Calculations on a surface Ru atom (bonded to H, 6 Al and 4 Ru, and to Si of the adsorbate; 0.1 Å above the adsorbate-free surface's top heavy atom) beside reacted SiH2 (split into SiH (on Ru) and H (on Ru)) on clean RuAl(110) slab (θ = 1.00 nm⁻²) with r²SCAN ΔSCF on r²SCAN+rVV10 geometries (remark: its lab check passed, but had no case like this; other products may be lower) yield a core-level Ru 3d5/2 binding-energy shift (relative to the substrate's own line) of 0.39 eV, an initial-state part of the Ru 3d5/2 shift (relative to the substrate's own line) of 0.32 eV and a final-state (screening) part of the Ru 3d5/2 shift (relative to the substrate's own line) of 0.07 eV.